Calculated properties

compound, system, method, remark, result
gaseous Cu(acac)(N2), name: (acetylacetonato)(dinitrogen)copper, binary-encounter-Bethe (BEB) theory on G0W0 levels//ωB97X-D3(BJ), not checked against measurements, total electron-impact ionization cross section Q_ion(70 eV) 22.4 Å²; total electron-impact ionization cross section Q_ion(100 eV) 22.6 Å²; total electron-impact ionization cross section Q_ion(200 eV) 19.4 Å²; total electron-impact ionization cross section Q_ion(500 eV) 12.4 Å²; total electron-impact ionization cross section Q_ion(1000 eV) 7.80 Å²
reaction Sc(N(CH3)2)2* + H* → Sc(N(CH3)2)* + HN(CH3)2* on Sc/Si-terminated ScSi(010) (axes c < a < b), -, harmonic transition-state theory on rev-vdW-DF2, "this method missed its lab check on barriers; the saddle is only one stage's, and another may be higher; a lower minimum lies just before the saddle; DFT didn't follow the whole path", "log10 k_fwd (s⁻¹ per site, unit coverages) at 200 °C -2.9; log10 k_fwd (s⁻¹ per site, unit coverages) at 300 °C 0.2; log10 k_fwd (s⁻¹ per site, unit coverages) at 400 °C 2.4"
the reaction CF3CO* → CCF3* + O* on Rh(100), -, RPBE//rev-vdW-DF2, -, "intrinsic activation energy of the surface step, from the adsorbed reactant 1.02 eV"
"fluorinated monoclinic HfO2(-111), with 18.3 F per nm²", "intact adsorbed CoCp(CO)2, coverage 0.76 per nm²", r2SCAN on r2SCAN+rVV10 geometries, "the surface is metastable, as it has a lower form; a bond of the surface opens", ΔE_vac relative to the adsorbate-free surface -0.88 eV